{"formula": "CoRhSr2Si2", "sg": "P-4m2", "case": "neutral Co_Si, 24-atom cell", "xc": "PBEsol", "remark": "doubtful", "total magnetization of the cell [Bohr magnetons]": 2.503}